Calculations on the (112̄0) YNiCuZn surface (No. 160) (6.2 Å slab) with DFT-HSE06 yield a density of states within about 0.2 eV of the Fermi level of 0.336 states/eV per atom. Calculations on the (001) surface of NbPtGe (Pnma) (3.7 Å film) with TM yield a density of states within about 0.2 eV of the Fermi level of 0.783 states/eV per atom. Calculations on the (100) surface of BaAl2Sn2 (P4/nmm) (10.1 Å film) with DFT-PBEsol yield a density of states within about 0.2 eV of the Fermi level of 0.386 states/eV per atom. With DFT-r2SCAN, we obtain for the (10-10) surface of PdRhSe3 (R-3) (7.3 Å film) a density of states within about 0.2 eV of the Fermi level of 0.533 states/eV per atom.